HSE gives a v_Ge× center in In₂SnGeTe₄ (space group P2/m, #10) (32-atom cell, from the pure elements) (remark: doubtful: it includes the strain energy of another functional's geometry) a defect formation enthalpy ΔH_f of -0.19 eV.

r²SCAN gives a Cd_Nb center (8-fold site) in gamma-pentaniobium trisilicide (1 in 20) an energy of substitution of 2.83 eV.

r2SCAN+D3(BJ) predicts that a LaIr₂GaGe(100) slab (space group P4/nmm, #129) (8.4 Å film) (remark: doubtful: it includes the strain energy of another functional's geometry) has a surface energy γ of 1.74 J/m2.

r²SCAN predicts that CrMo₂WPt₄Pd₄ (space group Pmm2, #25) has a net magnetization of 0.21 Bohr magnetons per atom.

r²SCAN gives a neutral Co vacancy in Hf2Co2Pt2ZnAl (space group P-4m2) (32-atom cell, from the pure elements) a defect formation enthalpy ΔH_f of 0.28 eV.

GGA-PBEsol predicts that Hf₄CoZn (space group P4/mmm, #123) has a net magnetization of 0.04 Bohr magnetons per atom.

PBEsol+D3(BJ) gives an InAl₃P₃As(010) slab (space group Cm, #8) (9.9 Å film) a theoretical E_g (direct) of 1.214 eV.

r²SCAN predicts that Na substituting for Ca in Ba3Sr3Ca (space group P63/m) (16.7% Na) has an electronic DOS in a window of about ±0.4 eV centered on the Fermi energy of 1.452 states/eV per atom.

r²SCAN predicts that a Si_C center (next to 6 Cr) in TaCrGaC (space group P3̄m1, #164) (1 in 8) (remark: doubtful: the cells may be in different spin or electronic states, so their differences needn't come from the stated change) has an energy of substitution of 0.72 eV.

GFN1-xTB (tight binding) gives a Bi_Ge center (site 2 of 6) in Ge₆Si₅C (space group Pm, #6) (1 in 12) an electronic DOS in a window of about ±0.4 eV centered on the Fermi energy of 0.173 states/eV per atom.

HSE gives RbAgInCl₆ (space group C2, #5) an electronic DOS in a window of about ±0.2 eV centered on the Fermi energy of 0.584 states/eV per atom.

HSE predicts that Cd substituting for Al in Y3AlC3 (space group Pmma) (1 in 4) has an electronic DOS in a window of about ±0.4 eV centered on the Fermi energy of 0.245 states/eV per atom.